Calculated properties

Compound  Case  Method  Remark  O 1s XPS binding energy shift (initial-state approximation) referenced to the mean of all O sites in the defect-free film [eV]  Initial-state contribution to the O 1s binding energy shift, referenced to the same atom with no defect present [eV]
amorphous InGaZnO$_4$  O atom (bonded to 2 In and 1 Ga; 2.97 Å from the defect) at interstitial H (charge -1; as H on metal; nearest metals Ga at 1.6 Å, Zn at 2.0 Å, Ga at 2.8 Å, In at 3.0 Å and Ga at 3.3 Å)  DFT (r2SCAN)  not checked against measurements; a learned potential made the glass; usually not the lowest form at this charge; includes a lasting rearrangement of the glass; without the cell's charged background, about 0.2 eV higher per unit of positive charge; with the core hole its sign may differ  -0.06  -0.06